Calculated properties

Within r2SCAN+D3(BJ), a sheet of Mo2SeS3 (space group Pm) (2 layers) (remark: doubtful) is found to have an ionization energy of 5.85 eV.

Within r2SCAN+SOC, neutral palladium on the magnesium site (Pd(Mg)) in MgTi2Pd4Zn (space group R-3m) (32-atom supercell, elemental reference states) is found to have a formation energy of 0.33 eV.

Within DFT (PBEsol), a neutral H interstitial in SnSTe (space group C2) (24-atom cell) is found to have a density of states within about 0.4 eV of the Fermi level of 0.325 states/eV per atom.

TiNi4Cu3 (space group Fmmm) was studied in r2SCAN+SOC, where its density of states within about 0.4 eV of the Fermi level equals 0.618 states/eV per atom.

the alpha-dirubidium telluride(010) surface (slab thickness = 11.0 Å) was studied in optB88-vdW, where its electron affinity equals 2.05 eV. Experimentally, Rb2Te (phase not stated) has an electron affinity of 0.5 eV.

the Mg2Cd2S3Te(11-20) surface (space group R3m) (slab thickness = 8.4 Å) was studied in r2SCAN+rVV10 (remark: doubtful: it includes the strain energy of another functional's geometry), where its surface energy equals 0.51 J/m2.

Ge substituting for Ta in Ta2N (space group P-31m) (16.7% Ge) was studied in r2SCAN meta-GGA, where its density of states within about 0.4 eV of the Fermi level equals 0.346 states/eV per atom.

the Ru2IrCo(11-20) surface (space group P-6m2) (slab thickness = 4.0 Å) was studied in r2SCAN meta-GGA, where its mean distance to the nearest neighbour equals 2.462 Å, its distance between the film's outermost nuclei equals 2.565 Å and its shortest distance between two atoms equals 2.329 Å.

Manganese substituting for nickel (Mn(Ni)) in Hf4NiSi (space group I422) (substitution level 1/4) was studied in r2SCAN meta-GGA, where its substitution energy equals 1.18 eV.

The (100) surface of InAsO4 (space group I41/amd) (10.3 Å film) was studied in HSE06 hybrid DFT, where its surface energy equals 0.49 J/m2.

Within RPA@PBEsol, Mn4Al3Zn (space group Im-3m) (remark: doubtful: it includes the strain energy of another functional's geometry) is found to have a formation energy of -0.15 eV/atom.

Within PET-OMat-S (machine-learned potential), TaNb2WC4 (space group R3m) is found to have a volume of 11.1 Å³/atom.

Within DFT (PBEsol), a thin film exposing the (110) face of Fe4Ge (roughly 9 angstroms thick) is found to have a net magnetic moment of 1.83 μB/atom.

Within r2SCAN meta-GGA, Ca substituting for Na in CsNaPH (space group P3m1) (1 in 9) is found to have a net spin moment of the cell of 1 μB.

The (110) surface of ZnAl3 (space group P4/mmm) (10.0 Å film) was studied in PET-OMat-S (machine-learned potential), where its surface energy equals 0.86 J/m2.

Within HSE12s, BiSbIn2O6 (space group R3) (remark: doubtful: it includes the strain energy of another functional's geometry) is found to have an energy of mixing from BiInO3 and SbInO3 in the R3c structure of 13.58 meV/atom.